Crystal & Space group & Case & Method & Result \\
\hline
Ti₂SnSe₆ & No. 12 & - & rev-vdW-DF2 & enthalpy of formation -0.83 eV/atom \\
WB4 & Immm & +1.12% shear strain between [100] and [010] & r2SCAN & mean nearest-neighbour (NN) spacing 1.873 Å; shortest B–neighbor distance in the first coordination shell 1.790 Å; maximum first-shell bond length around boron 1.941 Å \\
Ca₃LaRh₄Sn₈ & No. 8 & - & PBEsol & DOS near E_F (about ±0.4 eV) 0.413 states/eV per atom \\
CaAu4P2 & R-3m & - & MS2 & computed E_gap 0.00 eV \\
FeBiO₄ & No. 88 & - & LDA & magnetization M 0.50 Bohr magnetons per atom \\
HfMoZr₂Si₄ & No. 47 & on the lattice of HfMoW2Si4 & r2SCAN & DOS near E_F (about ±0.2 eV) 0.443 states/eV per atom \\
Y3HfN4 & Cmmm & - & PBEsol & enthalpy of formation -1.95 eV/atom \\
TlAlPAs & Cm & on the lattice of InAlPAs & evGW0@r2SCAN & computed minimum direct band gap 1.096 eV \\
Sb₅BP₆ & No. 12 & - & TM & cell volume per atom 21.0 Å3/atom \\
NbMnNi₂ & No. 139 & spins parallel & PBEsol & cell parameter a 3.604 Å; lattice constant c 7.513 Å; density 9.027 g/cm³; mean nearest-neighbour (NN) spacing 2.548 Å \\
ScMn₂Ga₄ & No. 139 & - & r2SCAN+rVV10 & computed E_gap 0.00 eV \\
HfSn2PtTe8 & P2/m & - & SCAN+rVV10 & computed E_gap 0.00 eV \\
MnFeCo3Ni3 & Cccm & +2% biaxial strain in the (001) plane & PBEsol & DOS near E_F (about ±0.4 eV) 1.238 states/eV per atom; spin polarisation near the Fermi level -8.85 %; largest atomic spin magnetic moment 2.687 Bohr magnetons; strain energy 5.045 meV per atom; average of the two in-plane principal stresses (tension taken as positive) 3.603 GPa \\
Ti2NbVO8 & P2/m & - & PBEsol & DOS near E_F (about ±0.4 eV) 0.359 states/eV per atom; spin polarisation near the Fermi level 67.85 %; largest atomic spin magnetic moment 1.499 Bohr magnetons \\
CoCu₂Al₂ & No. 44 & - & PET-OMat-S (machine-learned potential) & min. optical phonon freq. at Γ (imag. as negative) 133.8 cm-1 \\
Rb₂AsGeH & No. 11 & - & PET-MAD-S 1.6 (machine-learned potential) & min. optical phonon freq. at Γ (imag. as negative) 46.21 cm-1 \\